Calculated properties

K2MnFeF7 (Imma) by PBE+U → lattice constant a 7.770 Å, lattice constant b 10.93 Å, lattice constant c 8.168 Å
Mo2V3 (#166), -3% uniaxial strain along [11-20] by DFT (r2SCAN) → lattice constant a 4.257 Å, lattice constant c 13.76 Å, density 8.136 g/cm³, mean distance to the nearest neighbour 2.555 Å, shortest distance from V to its first shell of neighbours 2.549 Å, longest distance from V to its first shell of neighbours 3.071 Å